## LiCN (Pnma), (110) surface, 10.1 Å film
GGA-PBEsol results
E_surf: 0.22 J/m^2

## CdSn4Te5 (I4/m), (100) surface, 19.7 Å film
r²SCAN results
remark: doubtful: it includes the strain energy of another functional's geometry
E_surf: 0.24 J/m^2

## Y5SiSe5 (C2/m), (100) surface, 12.1 Å film
r2SCAN+SOC results
remark: doubtful: it includes the strain energy of another functional's geometry
E_surf: 1.25 J/m^2

## rocksalt NpAs, (001) surface, 5.7 Å film
r²SCAN results
E_surf: 0.60 J/m^2